Compound & Symmetry & Theory & Resistivity times mean free path along worst axis [×10⁻¹⁶ Ω m²] & Spin polarisation of current [%] \\
\hline
rhombohedral Co$_3$Ni$_3$Si$_2$ & No. 160 & r²SCAN & 9.80 & 76 \\